DFT results

aqueous cleavage of the Sn-O bond of Sn(OH)3-OIn(OH)2(H2O) (a cluster model of an oxide of In, Ga, Zn or Sn, such as IGZO or ITO) by F⁻, 3 extra explicit H2O, [etchant] = 1 M, incoming ligand coordinates to the metal first | PBE0-D3(BJ)/SMD//B3LYP-D4 (remark: this method missed its lab check; the metal has fewer neighbors than in many solids, so may react far more easily than its film; the metal may hold too few waters; ωB97M-V's barriers on metals are below measured ones; forms with a further bridge, which can be much lower, were left out) | Gibbs free energy of activation ΔG‡ at 25 °C for the greatest climb from the reactants or any previously reached minimum: 44.4 kJ mol⁻¹ | common logarithm of the transition-state theory (TST) rate per bond per second in 1 molar etchant at 25 °C: 5.0
splitting in aqueous solution, by the F⁻ anion with the NH4⁺ cation, of the Si–N bond in the Si(NH2)F2-NHSiH3 cluster used to model silicon nitride, extra explicit H2O: 3, etchant: 1 mol/L, preassociated, mechanism: associative | ωB97M-V/C-PCM//B3LYP-D4 (remark: this method missed its lab check; probably overstates the barrier, as another protonated group would leave first; ωB97M-V's Si-N barriers are far below those from measured etch rates) | Gibbs free energy of activation ΔG‡ at 25 °C for the greatest climb from the reactants or any previously reached minimum: 37.7 kJ mol⁻¹ | lg(k/s⁻¹) per bond from Eyring theory at 25 °C and c(preassociated etchant) = 1 mol/L: 6.2
aqueous-phase scission of the zirconium–oxygen bond in Zr(OH)3-OZr(OH)3 (a molecular model for ZrO2) by the F⁻ ion, no added explicit waters, c(etchant) = 1 mol dm⁻³, path starting with coordination of the new group to the metal | r2SCAN-D4/SMD//B3LYP-D4 (remark: this method missed its lab check; the metal has fewer neighbors than in many solids, so may react far more easily than its film; the metal may hold too few waters; with so few waters the barrier may be far off; ωB97M-V's barriers on metals are below measured ones; forms with a further bridge, which can be much lower, were left out) | Gibbs free energy of activation ΔG‡ at 25 °C for the greatest climb from the reactants or any previously reached minimum: 86.8 kJ mol⁻¹ | common logarithm of the transition-state theory (TST) rate per bond per second in 1 molar etchant at 25 °C: -2.4
aqueous cleavage of the Sn-O bond of Sn(CH3)2(OH)-OSn(OH)2CH3 (a cluster model of a tin-oxo resist) by water, hydrolytic cleavage in neat water with 3 additional explicit waters | ωB97M-V/C-PCM//B3LYP-D4 (remark: this method missed its lab check; rough, as its top isn't a saddle; the metal has fewer neighbors than in many solids, so may react far more easily than its film; the metal may hold too few waters; ωB97M-V's barriers on metals are below measured ones; forms with a further bridge, which can be much lower, were left out) | Gibbs free energy of activation ΔG‡ at 25 °C for the greatest climb from the reactants or any previously reached minimum: 39.8 kJ mol⁻¹ | log10(k_Eyring/s⁻¹) per bond at 25 °C in pure water: 5.8